Computed values

When LaSnTaO₆ in P321 is calculated with GGA-PBEsol, the atomic volume is 14 Å³ per atom.
We ran r2SCAN+rVV10 on LuHBr in R-3m and found that its ΔE_f is -1.4 eV per atom.
When ScAlCO in R-3m is calculated with GGA-PBEsol, the clamped-ion dielectric permittivity ε(∞) is 8.98, the min ω_opt(Γ) is 130 1/cm, the highest optical phonon frequency for q → 0 including the nonanalytic term is 767 1/cm, the largest principal Born effective charge of Sc is 5.41 e and the highest principal index of refraction is 3.11.
When Ir₂BeGa in Fm-3m is calculated with PBE, from the Fermi surface, the average unscreened plasma frequency is 7.33 eV.
We ran r²SCAN on Cs₆WO₆ in R-3 and found that its atomic volume is 23 Å³ per atom.
When ZrTa₂Mo in Fm-3m is calculated with isotropic Eliashberg theory in PBEsol, the superconducting T_c within the isotropic approximation to Eliashberg theory is 12.0 K.
When CsOs3O9 in P6/mmm is calculated with r²SCAN, the bulk modulus is 202 GPa, the modulus of rigidity is 111 GPa and the modulus of elasticity is 282 GPa.
When Th₅SbTe₄ in I4/m (compare: mixture) is calculated with RPBE, the RPBE equilibrium volume is 32.27 Å³ per atom and the energy of formation E_f at the RPBE level is -0.963 eV per atom.
We ran r2SCAN+rVV10, from the optical spectrum on ZrBr2Cl in Cmcm (wavelength: 633, thickness: 10) and found that its Drude plasma energy ħω_p is 2.62 eV.
We ran r2SCAN with independent particles and HSE06's gap, where absorption reaches 1 per μm on GaAlSb₂ in R3m and found that its optical absorption edge taken at α = 1 μm⁻¹ is 1.07 eV.
When PaTcBN in P4/nmm is calculated with r²SCAN, the crystal density is 11.33 g/cm³, the E_hull (compound itself excluded from the hull) is 195 meV atom⁻¹, the E_coh is 6.80 eV per atom and the DOS at E_F is 1.00 per eV per atom.
When ScRuSb in F-43m is calculated with anisotropic Eliashberg theory in r2SCAN, the T_c (anisotropic Eliashberg, r2SCAN) is 13.5 K.
When LuNiGa₅ in P4/mmm is calculated with r²SCAN, the planar-surface α_s is 35 %, the −Re(ε)/Im(ε) at a wavelength of 633 nm is 0.00, the power reflection coefficient at 633 nm is 58 %, the visible light transmittance of a film 10 nm thick is 15 %, the reflectivity difference ΔR between polarisations at λ = 633 nm is 6 points and the mean interband contribution to Im ε between 800 and 2500 nm is 29.2.
When Rb₄WO₅ in C2 is calculated with TASK, the calculated smallest vertical gap minus fundamental gap at the TASK level is 0.03 eV.
When Cu2Al2Se3S in C2 is calculated with the Wannier-Mott model (on r2SCAN's masses and permittivity), the Wannier exciton Bohr radius a_X is 25.6 Å and the Wannier-Mott exciton binding energy is 0.043 eV.
When LiInSiTe4 in I-4 is calculated with HSE, the calculated E_g is 2.0 eV.